diamond cubic Si in Fd-3m, interstitial Ca, charge +1, spin 1/2, about C3v symmetry, nucleus: Si with 4 Si at 2.34 to 2.50 Å and 1 Ca at 2.83 Å, 2.83 Å from the atom with the most spin, mean of 3 alike by DD-PBE0 on HSE06 geometries (remark: probably depends on the cell's size; the isotropic part lacks core polarization) => isotropic hyperfine constant a(²⁹Si) -0.40 MHz, ²⁹Si anisotropic hyperfine parameter b (with A∥ = a + 2b) -3.88 MHz